When TiBaO3 (Amm2, No. 38) is calculated with MACE-MPA-0+D3(BJ) (machine-learned potential), the ΔE relative to P4mm is -1.64 meV atom⁻¹.